DFT results

amorphous SiO2 with 4.1 OH per nm², reaction O-H* + SiH3(NMe2) → O-SiH3* + HNMe2 (first ligand exchange), 1.45 nm² cell by HSE06-D3(BJ)//r²SCAN+rVV10 (remark: r2SCAN+rVV10 missed its lab check on barriers; a lower path may exist; one patch of a glass that a learned potential made) → activation barrier from the adsorbed state 0.24 eV, energy of the transition state above the separated reactants -0.64 eV, backward barrier from the adsorbed products 0.61 eV, max(Ej − Ei) over all states i and later states j of the reaction path, including the desorbed state 0.67 eV
(111) surface of silicon with one Cl atop every top-layer Si atom, etch step (*Si)SiCl3 + *Si-Cl → *Si-*Si + SiCl4(g), where the two that stay were already bonded before the step (SiCl4 leaving, with a neighbour's Cl; once the site has reacted with 2 HCl), 1.15 nm² slab cell by rev-vdW-DF2//r²SCAN+rVV10 (remark: r2SCAN+rVV10 missed its lab check on barriers; includes the strain of a crowded layer) → kinetic barrier 0.28 eV, backward barrier from the adsorbed product state 0.89 eV
clean Cu(111), reaction AlMe3 → AlMe2* + Me* (AlMe3 = trimethylaluminium), in-plane cell area 0.88 nm² by r²SCAN+rVV10 (remark: this method missed its lab check on barriers; a lower path may exist) → Ea from the adsorbed state 0.18 eV, saddle-point energy relative to the isolated reactants -0.92 eV
β-Si3N4(0001) with 6.0 NH2 and 6.0 NH per nm², reaction N-H* + Zr(NMe2)4 → N-Zr(NMe2)3* + HNMe2 (first ligand exchange), 1.50 nm² cell by rev-vdW-DF2//r²SCAN+rVV10 (remark: r2SCAN+rVV10 missed its lab check on barriers) → activation barrier from the adsorbed state 0.74 eV, energy of the transition state above the separated reactants -0.04 eV, backward barrier from the adsorbed products 0.48 eV, max(Ej − Ei) over all states i and later states j of the reaction path, including the desorbed state 0.74 eV
hydroxylated monoclinic ZrO2(-111), with 4.5 bridging OH per nm², reaction O-H* + Hf(MeCp)2Me(OMe) → O-Hf(MeCp)2Me* + MeOH (Hf(MeCp)2Me(OMe) = methoxo(methyl)bis(methylcyclopentadienyl)hafnium), 1.33 nm² cell by HSE06-D3(BJ)//r²SCAN+rVV10 (remark: r2SCAN+rVV10 missed its lab check on barriers; a lower path may exist; includes a rearrangement of the surface) → Ea from the adsorbed state 0.65 eV
clean Ge(001)-2×1, reaction B (second layer) + Ge (top layer) → B (top layer) + Ge (second layer) (direct exchange between the top two layers; the two bonded atoms swap places directly, with no adatom or vacancy to help), 2.56 nm² cell by HSE06-D3(BJ)//r²SCAN+rVV10 (remark: not checked against measurements; a bare dimer is flat rather than buckled in some state) → ΔE‡ 2.23 eV, reverse barrier height Eb,rev 1.96 eV
unpassivated clean InP(110) surface, reaction Mg (adatom) + In (top layer) → Mg (top layer) + In (adatom) (an adatom's exchange into the top layer), in-plane supercell area 1.47 nm² by r²SCAN+rVV10 (remark: not checked against measurements; its electronic state is in doubt) → ΔE‡ 0.86 eV, reverse barrier height Eb,rev 1.58 eV, ΔE‡_overall, largest rise from any state to a subsequent one 0.86 eV
amorphous Si2N2O with 1.7 NH2, 3.4 OH and 3.4 NH per nm², reaction O-H* + SiCl4 → O-SiCl3* + HCl, 1.18 nm² cell by optB88-vdW//r²SCAN+rVV10 (remark: r2SCAN+rVV10 missed its lab check on barriers; its edge-sharing tetrahedra may be unusually reactive; one patch of a glass that a learned potential made; the slab has a lower form) → Ea from the adsorbed state 0.53 eV, saddle-point energy relative to the isolated reactants -0.03 eV
a-HfO₂ surface, OH coverage 6.7 nm⁻², reaction O-H* + AlEt3 → O-AlEt2* + C2H6 (first ligand exchange), in-plane supercell area 1.19 nm² by rev-vdW-DF2//r²SCAN+rVV10 (remark: r2SCAN+rVV10 missed its lab check on barriers; one patch of a glass that a learned potential made) → activation barrier from the adsorbed state 0.38 eV, energy of the transition state above the separated reactants -1.28 eV, backward barrier from the adsorbed products 2.00 eV
Pt(111) with 0.9×10¹⁴ cm⁻² Cl adsorbed on the terrace, etch step *PtCl2 + *Cl → PtCl3(g) (the Pt is an adatom, and takes Cl from the terrace), 1.07 nm² slab cell by RPBE//r²SCAN+rVV10 (remark: not checked against measurements; a higher saddle may lie on the way; its electronic state is in doubt) → kinetic barrier 0.40 eV, backward barrier from the adsorbed product state 0.80 eV
otherwise H-terminated Ge(001)-(2×1), reaction SiH2CH3* → SiH* + CH4(g) (elimination from an adsorbed fragment; the group's CH3 leaves with one of its own H atoms) at the two atoms of one dimer (Ge-SiH2CH3 and Ge-H), in-plane supercell area 2.56 nm² by rev-vdW-DF2//r²SCAN+rVV10 (remark: not checked against measurements) → reaction barrier referenced to the starting point of the path 2.61 eV, backward barrier from the adsorbed products 1.20 eV, max(Ej − Ei) over all states i and later states j of the reaction path, including the desorbed state 2.61 eV
clean Si(001)-(2×1) surface with one Sb substituted just below the reaction site, reaction SiH4(g) → SiH3* + H* (dissociative adsorption) at the two atoms of one dimer (bare Si and bare Si), in-plane supercell area 2.36 nm² by HSE06-D3(BJ)//r²SCAN+rVV10 (remark: r2SCAN+rVV10 missed its lab check on barriers; a barrierless path may exist; its electronic state is in doubt) → activation barrier from the adsorbed state 0.39 eV, energy of the transition state above the separated reactants -0.04 eV, reverse barrier height Eb,rev 1.98 eV, ΔE‡_overall, largest rise from any state to a subsequent one 0.39 eV
clean C54-TiSi₂(001), reaction Hacac → acac* + H* (by O-H scission; Hacac = acetylacetone (enol)), in-plane cell area 1.57 nm² by rev-vdW-DF2//r²SCAN+rVV10 (remark: r2SCAN+rVV10 missed its lab check on barriers; its electronic state is in doubt; other bonds change too; the slab has a lower form) → Ea from the adsorbed state 0.86 eV, saddle-point energy relative to the isolated reactants -1.43 eV
otherwise clean Si(001)-(2×1) with one subsurface Ge atom directly below the reaction site, reaction H* + H* → H2(g) (recombinative desorption) at neighbouring atoms of two dimers in one row (Si-H and Si-H), in-plane supercell area 2.36 nm² by HSE06-D3(BJ)//r²SCAN+rVV10 (remark: r2SCAN+rVV10 missed its lab check on barriers; a bare dimer is flat rather than buckled in some state) → ΔE‡ 2.21 eV, backward barrier from the adsorbed products 0.10 eV
amorphous Ta₂O₅ with 4.7×10¹⁴ OH/cm², reaction O-H* + Ru(dmbd)(CO)3 → O-Ru(CO)3(dmbd·H)* (Ru(dmbd)(CO)3 = tricarbonyl(2,3-dimethylbutadiene)ruthenium), in-plane cell area 1.27 nm² by r²SCAN+rVV10 (remark: this method missed its lab check on barriers; a lower path may exist; one patch of a glass that a learned potential made; the slab has a lower form) → Ea from the adsorbed state 0.92 eV, saddle-point energy relative to the isolated reactants -0.25 eV
clean Co(0001), reaction MoO2Br2 → MoOBr2* + O*, in-plane cell area 0.84 nm² by rev-vdW-DF2//r²SCAN+rVV10 (remark: r2SCAN+rVV10 missed its lab check on barriers; from a constrained structure, not a true saddle; the adsorbed molecule has a nearly broken bond) → Ea from the adsorbed state 0.63 eV